We ran HSE06 hybrid DFT on P on the Se site (next to 4 Cd) in Cd<sub>3</sub>Zn<sub>3</sub>Se<sub>2</sub>Te<sub>4</sub> (Pm) (1-in-4 replacement) and found that its computed widest gap near the Fermi level is 1.548 eV and its computed gap between filled and empty levels is 0.000 eV. When Ag substituting for Cu in wurtzite-stannite Cu2ZnGeS4 (Pmn21) (1 in 8) is calculated with HSE06 hybrid DFT, the computed widest gap near the Fermi level is 1.805 eV and the computed gap between filled and empty levels is 1.805 eV. Experiment gives undoped Cu2ZnGeS4 (orthorhombic, Pmn21) a band gap of 2.0 eV. When Ni2GeO4 (Fd-3m) is calculated with DSH, the computed widest gap near the Fermi level is 4.367 eV, the computed gap between filled and empty levels is 4.367 eV and the largest spin moment on one atom is 1.827 μB. Experiment gives it an ordered moment of 2.2 μB (cubic, for Ni, 4.2 K). We ran M08-SO on N on the O site in Rb<sub>7</sub>Au<sub>5</sub>O<sub>2</sub> (Immm) (1-in-4 replacement) (remark: doubtful: the cells may differ in a second way, such as a distortion that only some of them made, so their differences needn't come from the stated change) and found that its computed widest gap near the Fermi level is 2.490 eV and its computed gap between filled and empty levels is 2.490 eV.